According to rSCAN, CuGaSiTe4 in I-4 (remark: doubtful: it includes the strain energy of another functional's geometry) has a ΔE_f of -0.24 eV/atom.
At the r2SCAN level, TaMo2Si3C6 in P3m1 shows a mean atomic volume of 11.8 Å³/atom.
At the MACE-MPA-0 (machine-learned potential) level, Ba2CoZnO2S2 in P3m1 (+3.6% biaxial strain in the (0001) plane, other dimensions held) shows a strain energy per atom of 20.33 meV atom⁻¹ and an average in-plane normal stress (+ tensile, − compressive) of 3.782 GPa.
According to LAK, MnO6SrW in P312 (remark: doubtful: it includes the strain energy of another functional's geometry) has a ΔE_f of -2.60 eV/atom.
At the optB86b-vdW level, fergusonite lutetium orthoniobate in C2/c (+4.5% biaxial strain in the (001) plane) shows a mean atomic volume of 12.2 Å³/atom.
According to r2SCAN, MgMnRh2 in Fm-3m (on the lattice of MgTaRh2) has a mean nearest-neighbor separation of 2.707 Å and a mean Mn-site bond distance (CN = 8) of 2.707 Å.
According to PBEsol, Pt2SnU in P6_3/mmc (+0.8% biaxial strain in the (0001) plane) has a net magnetic moment μ of 0.33 μB per atom.
According to PBEsol, Ta2C3 in Cmcm has a ΔE_f of 0.33 eV/atom.
According to LAK, Al2Cr in Pnma (spins ferromagnetic) (remark: doubtful: it includes the strain energy of another functional's geometry) has a ΔE_f of -0.07 eV/atom.
According to HLE17, In3Y4BN8 in P3m1 (at 10 GPa) (remark: doubtful) has a harmonic mean of the directional hole effective masses of 6.145 m_0.
According to HLE17, Ga2PtSiSr in I4mm (at 7.5 GPa) has an electronic density of states near the Fermi level (within about 0.2 eV) of 0.357 states/eV per atom.
According to HSE06, PdPtSi2 in Pmc2_1 has an electronic density of states near the Fermi level (within about 0.2 eV) of 0.225 states/eV per atom, a polycrystalline shear modulus in the Voigt-Reuss-Hill approximation of 74.50 GPa, an E_Hill of 196.5 GPa, a Poisson's ratio (Voigt–Reuss–Hill average) of 0.319, a polycrystalline longitudinal elastic wave velocity v_l of 5.282 km s⁻¹ and a shear sound speed (polycrystalline) of 2.723 km s⁻¹.
At the mBJ level, carbon in C2/m (-1% uniaxial strain along [100]) shows a harmonic mean of the directional hole effective masses of 0.529 m_0. Experiment gives C (diamond, Fd-3m) a hole mass of 1.1 m_e (single crystal, 1e+16 carriers per cm³, 300 K, type IIb, p-type, optical).
At the PET-OMAD-S (machine-learned potential) level, Al3Mo5 in Imm2 shows a lowest zone-centre optic mode frequency (negative when imaginary) of 35.61 cm^-1.
At the PBEsol level, Ag4Mg5Tl in P4/mmm (+4.5% biaxial strain in the (001) plane) shows a mean atomic volume of 19.4 Å³/atom.
At the PBEsol level, Cl6FeIn2Pb in R-3 shows an electronic density of states near the Fermi level (within about 0.2 eV) of 0.763 states/eV per atom, a spin polarisation near the Fermi level of -100 % and a largest single-site spin moment (m_max) of 3.413 μB.